First-principles data

compound	space group	functional	average electron effective mass [m_0]
PtSeO4	I-4	GGA-PBEsol	0.68